- MgGaF3 (110) surface (Pm-3m): DFT-r2SCAN surface energy 0.48 J/m²
- CsAuP (C2/m): DFT-r2SCAN theoretical band gap 0.34 eV
- SrB2C8 (C2/c): DFT-HSE06 theoretical band gap 0.78 eV
- TiMo3N4 (P-6m2): r²SCAN, with independent particles film's extinction coefficient k at 365 nm 2.48, film's refractive index n at 365 nm 3.99